Computed values

When gaseous Mo(SiH3O)(OH)Cl2 is calculated with PBE0-D3(BJ)//ωB97X-D3(BJ) (remark: the singlet is spin-contaminated, so the true gap may be twice this), the energy of the singlet state with respect to the triplet state is 34.7 kJ mol⁻¹.
We ran HSE06//r2SCAN+rVV10 on HF-adsorbed bixbyite In2O3(111) (5.1 HF/nm², initially bare) (1.78 nm² cell) (remark: a rebuilt layer, which a real surface needn't reach) and found that its valence band maximum of the slab's upper half relative to vacuum is -7.70 eV and its LUMO level of the upper half of the slab relative to vacuum is -4.83 eV.
When fluorine trapped by the nickel vacancy in Ni3Si [Pm-3m, cubic] (F next to 1 Si and 2 Ni, including the vacancy's formation, F taken from F2 gas, removed Ni referred to the pure element) is calculated with r²SCAN (remark: not checked against measurements), the heat of solution without zero-point correction is 1.04 eV and the solution energy E_sol including zero-point energy is 1.06 eV.
We ran HSE on a lead substitutional on zirconium in monoclinic ZrO2 (in its lowest form at each charge) (remark: not checked against measurements) and found that its (1+/0) thermodynamic transition level above the valence band edge is 0.32 eV, its pressure coefficient of ε(+1/0) − EV is -7 meV/GPa and its d(EC − ET)/dp, +1/0 level is 3 meV/GPa.
We ran LDA on Cr-doped polar orthorhombic ZrO2 (Pca2₁) with Cr on 12.5% of cation sites and charge-compensating vacancies on 3.12% of O sites (stress-free, one quasi-random Zr28Cr4O62 cell, single domain, axis 1 the long one and 3 along the polarization as counted from fluorite) (remark: not checked against measurements) and found that its 33 component of the piezoelectric stress tensor e is -1.21 C/m2, its 31 component of the piezoelectric stress tensor e is -0.51 C/m2, its 32 component of the piezoelectric stress tensor e is -1.37 C/m2, its 15 component of the piezoelectric stress tensor e is 0.01 C/m2 and its 24 component of the piezoelectric stress tensor e is 0.73 C/m2.
We ran optB88-vdW//rev-vdW-DF2 on the reaction H2* → 2 H* on Si/Ti-terminated C54-TiSi2(131) (axes a < b < c) (remark: not checked against measurements) and found that its reaction energy with each species adsorbed separately is -0.07 eV.
When a zinc substitutional on boron in cubic BAs [F-43m, cubic] (charge -1, no free-carrier scattering, 1e20 defects/cm³) is calculated with r2SCAN + T-matrix and Boltzmann transport (remark: this method missed its lab check on dopants that give free carriers), the phonon thermal conductivity at 200 K is 212 W/(m·K), the phonon thermal conductivity at 400 K is 133 W/(m·K) and the phonon thermal conductivity at 600 K is 104 W/(m·K).
We ran LDA on tetragonal (P42/nmc) HfO2 with Sc on 6.25% of the cation sites and W on 3.12% of the cation sites (stress-free, one quasi-random Hf29Sc2WO64 cell) (remark: not checked against measurements) and found that its calculated Eg (counting any defect levels) is 2.74 eV.